Calculated properties

HISS predicts that Si on C's site near the interface of SiO2 on the polar faces of 4H-SiC (3.0 Å into the 4H-SiC from interface 2, the C face, (000-1), of 4H-SiC against SiO2, at a site bonded to 4 Si) (remark: one site in one model; one charge is only metastable; the same calculation in HSE06 missed its lab check) has a Fermi level above the 4H-SiC VBM at which charge states 0 and -1 have equal formation energy of 3.93 eV.